GaSb2Te4 (R-3m) was studied in Meep, on r2SCAN+rVV10, where its wire-grid extinction ratio (ER) at λ = 193 nm equals 12.7 dB and its wire-grid transmission for the passed polarisation at 193 nm equals 24 %. La4Ir2Se (R-3m) was studied in r2SCAN meta-GGA (remark: only rough, in a semimetal), where its intermediate principal plasma energy normalized to the largest equals 1. Lu2V2O7 (P-1, triclinic) (temperature: 300) was studied in r2SCAN+U, where its 4-phonon to total scattering rate ratio τ_4ph⁻¹/τ_tot⁻¹ for heat-carrying modes (phonon BTE, r2SCAN+U, 300 K) equals 5.0 % and its thermal-conductivity-weighted median phonon mean free path Λ50 at 300 K (Boltzmann transport, r2SCAN with Hubbard U) equals 54.6 nm. BaLuCuS3 (Cmcm, orthorhombic) (temperature: 300, mass of: Lu, mass: 45.0) was studied in Boltzmann equation in the hybrid HSE06, with Lu's mass set to 45, where its relative coherence contribution to the lattice thermal conductivity at 300 K (BTE, HSE06, mass of one element modified) equals 6.55 %, its proportion of heat-carrying phonon scattering due to 4-phonon interactions at 300 K (Peierls-Boltzmann equation, HSE06 hybrid functional, one element assigned a different mass) equals 9.6 %, its MFP above which phonons carry half of the heat at 300 K (HSE06 Boltzmann transport, mass of one element altered) equals 15.3 nm, its κL along a at 300 K (HSE06 BTE, one element's mass changed) equals 3.73 W m-1 K-1, its κph,b (300 K, HSE06 BTE, modified mass for one atomic species) equals 1.98 W m-1 K-1 and its c-axis κL at 300 K (HSE06, phonon BTE, one element's mass modified) equals 2.10 W m-1 K-1. Within r2SCAN meta-GGA, ZrCoGa (P-62m, hexagonal) is found to have a proportion of the positive part of the thermal expansion coefficient α at 300 K cancelled by phonons with Grüneisen parameter γ < 0, from the r2SCAN functional of 0.00 % and an orientationally averaged coefficient of linear thermal expansion αL at 300 K from fully quasiharmonic r²SCAN calculations of 10.5 ×10⁻⁶ K⁻¹. Within r2SCAN meta-GGA, CdInCrS4 (Imma, orthorhombic) is found to have a bulk modulus of 79 GPa. Sc8As4S3 (C2/m) was studied in r2SCAN, harmonic, where its min ω_opt(Γ) (r2SCAN, < 0 if imaginary) equals 107 1/cm, its max. phonon frequency at q = 0 (r2SCAN, without NAC) equals 300 1/cm, its lowest phonon frequency at cell-doubling wave vectors from r2SCAN (negative values denote imaginary modes) equals 74 1/cm, its r²SCAN minimum phonon frequency (negative if imaginary, otherwise set to 0) equals 0 1/cm, its maximum phonon frequency (r2SCAN) equals 300 1/cm and its ⟨ωph⟩ (r2SCAN) equals 202 1/cm. chalcopyrite magnesium germanium arsenide was studied in r2SCAN meta-GGA, where its aa component of the lattice thermal conductivity tensor at 300 K (BTE with r2SCAN force constants) equals 15.24 W m-1 K-1, its b-axis κl at T = 300 K obtained by solving the BTE with the r²SCAN functional equals 15.24 W m-1 K-1, its c-axis lattice thermal conductivity at 300 K from the Boltzmann transport equation with r2SCAN equals 17.08 W m-1 K-1, its phonon MFP at 50% of cumulative κL at 300 K from the Boltzmann transport equation with r2SCAN equals 169.4 nm, its directionally averaged lattice thermal conductivity κl at 300 K for a monoisotopic composition (Peierls–Boltzmann equation, r2SCAN) equals 16.21 W m-1 K-1 and its four-phonon scattering rate of heat-carrying phonons normalized to their total rate at 300 K (Boltzmann equation, r2SCAN functional) equals 10.0 %.